Calculated properties

r2SCAN with HSE06 band edges run on Al3Zr on amorphous HfO2 (remark: a learned potential made the glass; doubtful) finished: hole barrier = 4.42 eV